[ωB97M-V//ωB97X-D3(BJ)] gaseous Ta(NtBu)Br3, name: tribromo(tert-butylimido)tantalum: Ta 5d contribution to the orbital occupied by the extra electron at the optimized anion geometry = 70 %, Br 4p contribution to the orbital occupied by the extra electron at the optimized anion geometry = 19 %, contribution from outside the free atoms' occupied shells to the extra electron's orbital in the optimised anion = 6 %, r_rms (added-electron orbital, anion at its optimized geometry) = 1.8 Å
[ωB97M-V//ωB97X-D3(BJ)] gaseous Ta(NtBu)(NMe2), name: (tert-butylimido)(dimethylamido)tantalum: Ta 5d contribution to the orbital occupied by the extra electron at the optimized anion geometry = 90 %, Ta 6s contribution to the orbital occupied by the extra electron at the optimized anion geometry = 7 %, r_rms (added-electron orbital, anion at its optimized geometry) = 1.5 Å
[ωB97M-V//ωB97X-D3(BJ)] gaseous Ta(NtBu)(NEt2)3, name: (tert-butylimido)tris(diethylamido)tantalum (TBTDET) (remark: the ion is at best metastable): Ta 5d contribution to the orbital occupied by the extra electron at the optimized anion geometry = 72 %, Ta 6s contribution to the orbital occupied by the extra electron at the optimized anion geometry = 10 %, N 2p contribution to the orbital occupied by the extra electron at the optimized anion geometry = 6 %, r_rms (added-electron orbital, anion at its optimized geometry) = 1.8 Å
[ωB97M-V//ωB97X-D3(BJ)] gaseous TaO(NH2), name: amidooxotantalum: Ta 5d contribution to the orbital occupied by the extra electron at the optimized anion geometry = 60 %, Ta 6s contribution to the orbital occupied by the extra electron at the optimized anion geometry = 17 %, O 2p contribution to the orbital occupied by the extra electron at the optimized anion geometry = 4 %, contribution from outside the free atoms' occupied shells to the extra electron's orbital in the optimised anion = 14 %, r_rms (added-electron orbital, anion at its optimized geometry) = 1.8 Å
[ωB97M-V//ωB97X-D3(BJ)] gaseous TaH, name: tantalum monohydride: Ta 5d contribution to the orbital occupied by the extra electron at the optimized anion geometry = 99 %, r_rms (added-electron orbital, anion at its optimized geometry) = 1.4 Å
[ωB97M-V//ωB97X-D3(BJ)] gaseous Ta(O)Me2, name: dimethyloxotantalum: Ta 5d contribution to the orbital occupied by the extra electron at the optimized anion geometry = 60 %, Ta 6s contribution to the orbital occupied by the extra electron at the optimized anion geometry = 31 %, contribution from outside the free atoms' occupied shells to the extra electron's orbital in the optimised anion = 5 %, r_rms (added-electron orbital, anion at its optimized geometry) = 1.9 Å